Computed values

Calculations on B2TiW in Amm2 with r2SCAN meta-GGA yield an average volume per atom of 10.2 A^3/atom.
With HSE06 hybrid DFT, we obtain for ErISe in Pmmn (remark: 4f levels left out) a theoretical minimum vertical gap between the valence and conduction bands of 3.06 eV.
With r2SCAN meta-GGA, we obtain for a (112)-oriented AuMn surface in P4/mmm a surface energy of 1.33 J m⁻².
Calculations on a neutral S vacancy defect in ordered KTe0.5S1.5 in P21/c (S-rich) with r2SCAN meta-GGA yield a ΔE_f of 0.91 eV.